r²SCAN+rVV10//rev-vdW-DF2 gives F–H bond scission in adsorbed HF on Mo(110) with a F precoverage of 10.7 × 10^14 cm⁻² (cell cross-section 1.12 nm^2) (remark: the same calculation in rev-vdW-DF2 missed its lab check on clean surfaces' barriers; an adsorbed state may be short-lived; the layer has a lower arrangement that the search missed; the layer rearranges into a higher form than its reference, and a lower one may exist) a forward barrier Ea,fwd, referenced to the adsorbed reactant of 0.48 eV.
r²SCAN+rVV10//rev-vdW-DF2 predicts that the decomposition of surface-bound OBO to surface-bound BO and oxygen adatom on Rh(111) (remark: the same calculation in rev-vdW-DF2 missed its lab check; the slab's lower magnetic state isn't used) has a forward barrier Ea,fwd, referenced to the adsorbed reactant of 1.43 eV.
RPBE//rev-vdW-DF2 gives CCHCHCCCH2CH2CO* dissociation into CH2CH2CCCHCHC* and CO* on Ir(211) a forward barrier Ea,fwd, referenced to the adsorbed reactant of 0.56 eV.
rev-vdW-DF2 predicts that the reaction Ru(C2H5)Cp(CO)2* → Ru(C2H4)Cp(CO)2* + H* on Ru(0001) precovered with 1.9 (Cp) per nm² (cell cross-section 1.59 nm^2) (remark: this method missed its lab check on clean surfaces' barriers) has a forward barrier Ea,fwd, referenced to the adsorbed reactant of 0.91 eV, an ETS − E(gas-phase reactant) of -1.89 eV and a transition-state energy relative to that on the clean surface, both referenced to the gas phase of 0.22 eV.